[DFT-LDA] BaGaPd2 (P63/mmc), (11-20) slab, film thickness 8.8 Å (remark: doubtful: it includes the strain energy of another functional's geometry): surface energy = 1.11 J/m²
[PET-OMAD-S+D3(BJ) (machine-learned potential)] Rb5H3Cl2 (C2/m), (010) surface, 8.7 Å film (remark: doubtful: the cells may differ in a second way, such as a distortion that only some of them made, so their differences needn't come from the stated change): surface energy = 0.36 J/m²
[DFT (PBEsol)] Al2C (P-3m1), (11-20) slab, film thickness 6.2 Å: surface energy = 2.00 J/m²
[PET-MAD-S 1.6 (machine-learned potential)] GaHSiSr (P3m1), (11-20) slab, film thickness 6.2 Å: surface energy = 0.91 J/m²
[DFT (PBEsol)] Nb8Ta (I4/mmm), (100) slab, film thickness 14.7 Å: surface energy = 2.60 J/m²
[DFT-LDA] HfN2Ti (C2/m), (100) slab, film thickness 9.3 Å (remark: doubtful: it includes the strain energy of another functional's geometry): surface energy = 3.24 J/m²
[HSE06 hybrid DFT] Li2CaI4 (C2/m), (110) surface, 4.3 Å film: surface energy = 0.16 J/m²
[DFT (PBEsol)] CdCu2In2Se5 (Cm), (010) slab, film thickness 8.3 Å: surface energy = 0.40 J/m²
[r²SCAN+D3(BJ)-ATM+SOC] CuHfZr2 (P4/mmm), (110) slab, film thickness 11.1 Å (remark: doubtful: it includes the strain energy of another functional's geometry): surface energy = 2.00 J/m²
[PET-OMat-S (machine-learned potential)] PdNiGeSi (Pmn21), (100) surface, 5.0 Å film: surface energy = 1.13 J/m²
[r2SCAN meta-GGA] Co3NiPd (Cmcm), (010) slab, film thickness 11.2 Å: surface energy = 1.73 J/m²
[HSE06 hybrid DFT] MnGe2 (I4/mcm), (100) surface, 11.7 Å film (remark: doubtful: it includes the strain energy of another functional's geometry): surface energy = 0.76 J/m²
[WC] Ti3W (Cmcm), (001) surface, 8.8 Å film (remark: doubtful: it includes the strain energy of another functional's geometry): surface energy = 2.26 J/m²
[r2SCAN meta-GGA] Al12Ru (Im-3), (001) slab, film thickness 11.2 Å: surface energy = 1.20 J/m²
[HSE06 hybrid DFT] InLu2Ni2 (P4/mbm), (100) slab, film thickness 3.6 Å (remark: doubtful: it includes the strain energy of another functional's geometry): surface energy = 1.34 J/m²
[HSEsol+SOC] GeNiV (P21/m), (010) slab, film thickness 10.1 Å (remark: doubtful: it includes the strain energy of another functional's geometry): surface energy = 2.48 J/m²
[HSE12s] In3Pd2PtY3 (P-62m), (10-10) slab, film thickness 13.1 Å (remark: doubtful: it includes the strain energy of another functional's geometry): surface energy = 1.32 J/m²
[SG4] Mg3Y4Ru2 (P2/m), (110) surface, 3.4 Å film (remark: doubtful: it includes the strain energy of another functional's geometry): surface energy = 1.22 J/m²
[TM] ScInAl2N4 (C2/m), (010) surface, 6.1 Å film (remark: doubtful: it includes the strain energy of another functional's geometry): surface energy = 2.35 J/m²
[HSE06 hybrid DFT] Ag2Cu3 (P4/mmm), (100) slab, film thickness 6.9 Å (remark: doubtful: it includes the strain energy of another functional's geometry): surface energy = 1.11 J/m²
[DFT (PBEsol)] D022 Al3V (I4/mmm), (100) slab, film thickness 7.5 Å: surface energy = 2.09 J/m²
[HSE06 hybrid DFT] Ni3Sn2Zr2 (R3m), (11-20) slab, film thickness 6.5 Å (remark: doubtful: it includes the strain energy of another functional's geometry): surface energy = 1.82 J/m²
[SOGGA] ZrNi2Ge3 (I4/mmm), (001) surface, 11.9 Å film (remark: doubtful: it includes the strain energy of another functional's geometry): surface energy = 1.45 J/m²
[DFT (PBEsol)] Ga2Ir2LaSr (P-3m1), (11-20) slab, film thickness 8.6 Å: surface energy = 1.07 J/m²